Calculated properties

HSE06 on r2SCAN geometries gives CdTe (space group F-43m) doped with 4.5×10²⁰ cm⁻³ I occupying 3.12% of the Te sublattice (periodic impurity array (q = 0), undoped r2SCAN+rVV10 latt. params., w/o SOC) (remark: this method missed its lab check; the sampled k-points may miss some valleys) a shift of the absorption edge to higher energy in the dopant-free host with the same number of extra electrons in jellium of 1.110 eV, a m*<sub>e</sub>,opt of the undoped host at matched carrier density with jellium compensation of 0.338 m0 and an unscreened ω<sub>p</sub> of the jellium-compensated pristine host at equal electron concentration of 1.36 eV.
HSE06 on r2SCAN+rVV10 geometries gives γ-InSe (R3m) with Cd on 3.12% of the In sites (5.3×10²⁰ cm⁻³) (bulk layered crystal, periodic array of neutral dopants, site beside 3 Se and 1 In (in its layer's lower half, along z), at the undoped r2SCAN+rVV10 lattice, site symmetry 3m, no spin-orbit coupling) (remark: this method missed its lab check; another form is close in energy, and other methods may prefer it) a rigid-band blue shift of the absorption edge of the undoped host at the same hole density of 0.624 eV, a rigid-band optical mass of the undoped host at the same hole density of 0.529 m0 and an unscreened free-carrier plasma energy from rigid emptying of the undoped host's valence bands to the same hole concentration of 1.18 eV.
r2SCAN predicts that InSb (space group F-43m) doped with 4.5×10²⁰ cm⁻³ Te occupying 3.12% of the Sb sublattice (periodic impurity array (q = 0), undoped r2SCAN+rVV10 latt. params., w/o SOC) (remark: the same calculation in HSE06 missed its lab check) has a Burstein–Moss shift of the undoped host at the same electron concentration in the rigid-band approximation of 1.016 eV, a m*<sub>e</sub>,opt of the undoped host in the RBA at matched carrier density of 0.181 m0 and an unscreened plasma frequency ħω_p (rigid-band model of the undoped host, same electron density) of 1.86 eV.
r2SCAN predicts that InSb (space group F-43m) doped with 4.5×10²⁰ cm⁻³ Cd occupying 3.12% of the In sublattice (periodic impurity array (q = 0), undoped r2SCAN+rVV10 latt. params., w/o SOC) (remark: the same calculation in HSE06 missed its lab check) has a rigid-band blue shift of the absorption edge of the undoped host at the same hole density of 0.404 eV, a rigid-band optical mass of the undoped host at the same hole density of 0.375 m0 and an unscreened free-carrier plasma energy from rigid emptying of the undoped host's valence bands to the same hole concentration of 1.29 eV.
TASK on r2SCAN geometries gives InP (space group F-43m) doped with 3.1×10²⁰ cm⁻³ Hg occupying 1.56% of the In sublattice (periodic impurity array (q = 0), undoped r2SCAN+rVV10 latt. params., w/o SOC) (remark: the same calculation in HSE06 missed its lab check) an upward shift of the absorption onset energy of 0.134 eV, an optical effective mass of holes m*<sub>opt</sub> of 0.524 m0 and an unscreened free-carrier plasma energy of 0.898 eV.
r2SCAN gives InN (space group P63mc) doped with 2.0×10²¹ cm⁻³ Te (6.25% of the N sublattice) (neutral dopants in a periodic supercell, undoped r2SCAN lattice parameters, without SOC) (remark: the same calculation in HSE06 missed its lab check) a Burstein–Moss shift of the undoped host at the same electron concentration in the rigid-band approximation of 2.332 eV, a m*<sub>e</sub>,opt of the undoped host in the RBA at matched carrier density of 0.576 m0 and an unscreened plasma frequency ħω_p (rigid-band model of the undoped host, same electron density) of 2.19 eV.
TASK on r2SCAN geometries predicts that InAs (F-43m) with Sn on 6.25% of the As sites (1.1×10²¹ cm⁻³) (periodic array of neutral dopants, at the undoped r2SCAN+rVV10 lattice, no spin-orbit coupling) (remark: the same calculation in HSE06 missed its lab check) has an upward shift of the absorption onset energy of 0.367 eV.